Calculated properties

At the VASP (PBEsol, Makov-Payne) level, vacant triply coordinated oxygen site next to a single Sr atom in HfO$_2$ with Δμ(O) set to −1 eV shows a depth of the first electron of 0.977 eV and a binding energy of 1.79 eV.
According to VASP (PBEsol, Makov-Payne), vacant triply coordinated oxygen site next to a single Ge atom in ZrO$_2$ with Δμ(O) set to −3 eV has a depth of the first electron of 1.48 eV, an optical depth of the first electron of 2.75 eV and a binding energy of 0.510 eV.
According to DFT-HSE06, fourfold vacancy beside Ti in Y2O3 at Δμ(O) = −4 eV has a depth of the first electron of 2.40 eV, a relaxation energy of the first electron of 1.21 eV, a correlation energy U of 0.153 eV and a binding energy of 0.514 eV.